| Formula | Case | Theory | Remark | Result |
|---|---|---|---|---|
| reaction Ru(EtCp)(dmpd)* → Ru(EtCp)* + dmpd* on Ru(0001) precovered with 7.5 O per nm² | 1.59 nm² cell, dmpd: 2,4-dimethylpentadienyl | harmonic transition-state theory on rev-vdW-DF2 | this method missed its lab check on clean surfaces' barriers; the path may rise further; only an estimate, as no saddle converged; may be too fast, as any rise to the separated fragments isn't counted | decadic logarithm of the forward rate coefficient in s⁻¹ at 200 °C -10.2; decadic logarithm of the forward rate coefficient in s⁻¹ at 300 °C -5.9; decadic logarithm of the forward rate coefficient in s⁻¹ at 400 °C -2.8; log10(reaction probability per collision from the gas) at 300 °C, site blocking by the layer ignored -11.7 |
| decomposition of surface-bound CH₃C(CH₂)O to surface-bound CH₃C(CH)O and hydrogen adatom on Mo(110) | - | harmonic transition-state theory on RPBE//rev-vdW-DF2 | - | decadic logarithm of the forward rate coefficient in s⁻¹ at 200 °C 9.3; decadic logarithm of the forward rate coefficient in s⁻¹ at 300 °C 10.0; decadic logarithm of the forward rate coefficient in s⁻¹ at 400 °C 10.5; log10 of the reverse rate coefficient in s⁻¹ per surface site at 300 °C, for unit coverages of the reacting species 5.5 |